{"compound": "rhombohedral Ni3Si4", "space_group": "R-3m, no. 166", "system": "(11-20) face, 9.0 Å thick film", "method": "DFT-PBEsol", "mean density of states in a window of roughly ±0.2 eV centred on EF [states/eV per atom]": 0.358}
{"compound": "rhombohedral ordered Ta0.5Nb0.5C", "space_group": "R3m, no. 160", "system": "(11-20) face, 7.7 Å thick film", "method": "HSE12s+SOC", "mean density of states in a window of roughly ±0.2 eV centred on EF [states/eV per atom]": 0.321}
{"compound": "Mg4Ag3Ge", "space_group": "R-3m", "system": "(11-20) surface, 9.3 Å film", "method": "DFT-HSE06", "mean density of states in a window of roughly ±0.2 eV centred on EF [states/eV per atom]": 0.279}
{"compound": "B8 aluminium phosphide", "system": "(10-10) face, 15.5 Å thick film", "method": "DFT-PBEsol", "mean density of states in a window of roughly ±0.2 eV centred on EF [states/eV per atom]": 0.226}
{"compound": "monoclinic Cr2CoTe4", "space_group": "C2/m, no. 12", "system": "(001) face, 11.6 Å thick film", "method": "DFT-r2SCAN", "mean density of states in a window of roughly ±0.2 eV centred on EF [states/eV per atom]": 0.511, "spin polarisation near the Fermi level [%]": 45.88, "maximum local spin moment [Bohr magnetons]": 3.540}
{"compound": "LaNiAs2", "space_group": "P4/nmm", "method": "DFT-r2SCAN", "mean density of states in a window of roughly ±0.2 eV centred on EF [states/eV per atom]": 0.723}
{"compound": "rhombohedral Sn4CuCo2", "space_group": "R-3m, no. 166", "system": "(10-11) face, 10.5 Å thick film", "method": "DFT-PBEsol", "mean density of states in a window of roughly ±0.2 eV centred on EF [states/eV per atom]": 0.840}
{"compound": "hexagonal Al3In2RhY3", "space_group": "P-62m, no. 189", "method": "DFT (LDA)", "remark": "doubtful", "mean density of states in a window of roughly ±0.2 eV centred on EF [states/eV per atom]": 0.421}